Computed values

* the reaction AlH3(N(CH3)3)* → AlH3* + N(CH3)3* on Ru(0001) precovered with 11.8 F per nm², 1.02 nm² cell: harmonic transition-state theory on optB88-vdW//rev-vdW-DF2 (remark: the same calculation in rev-vdW-DF2 missed its lab check on clean surfaces' barriers; any barrier to entering the layer is left out; only an estimate, as no saddle converged; may be too fast, as any rise to the separated fragments isn't counted) log10 of the reaction probability per collision from the gas (300 °C, if the layer doesn't block it) 0.0
* dissociation of adsorbed N2H4 into adsorbed NH2NH and H on N(CH3)2-precovered Mo(321) (3.6 N(CH3)2 per nm²), 1.11 nm² cell: harmonic transition-state theory on optB88-vdW//rev-vdW-DF2 (remark: the same calculation in rev-vdW-DF2 missed its lab check on clean surfaces' barriers; any barrier to entering the layer is left out) log10 of the reaction probability per collision from the gas (300 °C, if the layer doesn't block it) 0.0